Computed values

Ge1 S2 Se1 (P-1) / DFT-r2SCAN / ΔE_f -0.2 eV per atom
TaPtCu (Pnma), (103) surface / DFT-r2SCAN / WF 4.7 eV